crystal, space group, theory, result
BaCa3Mg4P4H4, I4mm, GGA-PBEsol, formation energy -0.78 eV per atom
TaCoNiAl5, "Pmm2, orthorhombic", HSE06 hybrid DFT, density of states within about 0.2 eV of the Fermi level 0.305 states/eV per atom; shear modulus (Hill average) 77.80 GPa; Young's modulus (Hill average) 198.4 GPa; Poisson's ratio (Hill average) 0.275; longitudinal speed of sound in a polycrystal 6.211 km/s; transverse speed of sound in a polycrystal 3.458 km/s